{"formula": "bare Ru(0001) versus amorphous SiO2 with 4.1 F per nm²", "case": "initial uptake of tricarbonyl(trimethylenemethane)ruthenium after the inhibitor aniline (100 Pa; a layer with a one-molecule gap in each cell wherever it stays), 10 Pa precursor partial pressure", "xc": "transition-state theory on r2SCAN+rVV10 (no better than guessing on published processes)", "remark": "this method missed its lab check on sticking probabilities; first steps on ideal surfaces, not a film's selectivity; one patch of a glass that a learned potential made; the slab has a lower form; this approach missed its lab check on selectivity; uptake on Ru(0001) may be too high; uptake on fluorinated SiO2 may be too low", "log10 of the uptake rate on Ru(0001) over that on fluorinated SiO2 (150 °C)": 21.4, "log10 of the uptake rate on Ru(0001) over that on fluorinated SiO2 (250 °C)": 18.0, "log10 of the uptake rate on Ru(0001) over that on fluorinated SiO2 (350 °C)": 15.7}